Simulation summary

Task: estimate the r2SCAN+rVV10 result for PdNaPCl6 (space group P1, triclinic).
Answer: crystal density 2.69 g/cc, energy above the convex hull of competing phases 31 meV/atom and cohesion energy 2.98 eV per atom

Task: estimate the r2SCAN+rVV10 result for Th2NaSe6 (space group Pmm2, orthorhombic).
Answer: crystal density 6.40 g/cc, energy above the convex hull of competing phases 17 meV/atom, cohesion energy 4.96 eV per atom and D(E_F) 0.08 per eV per atom

Task: estimate the r2SCAN meta-GGA result for NaCl-type SnTe.
Answer: crystal density 6.33 g/cc, energy above the convex hull of competing phases -31 meV/atom and cohesion energy 3.03 eV per atom
In the lab, SnTe (Fm-3m) shows a density of 6.45 g/cm³ (cubic) and a cohesive energy of 568 kJ/mol (heats of formation).

Task: estimate the r2SCAN+rVV10 result for NbGaSr2O6 (space group I4/mmm, tetragonal).
Answer: crystal density 5.90 g/cc, energy above the convex hull of competing phases 12 meV/atom and cohesion energy 6.11 eV per atom